DFT results

Q: What does r2SCAN with HSE06 band edges give for C$_{49}$-TiSi$_2$ on top of CdS (10$\bar{1}$0) (remark: this method failed a lab check: a barrier's change between two contacts on one III–V crystal; this method failed a lab check: a barrier's change between two nitrides or other such compounds on Si or Ge)?
A: The electron injection barrier is 0.08 eV and the hole injection barrier is 2.08 eV.

Task: estimate the r2SCAN with HSE06 band edges result for Nb$_3$Ge on top of O-terminated diamond (111) (remark: this method failed its lab check).
Answer: electron injection barrier 3.65 eV and hole injection barrier 1.65 eV